Simulation summary

Ba3Sn2O7 [Cmmm] by DFT-HSE06 => longest distance from Ba to its first shell of neighbours 2.922 Å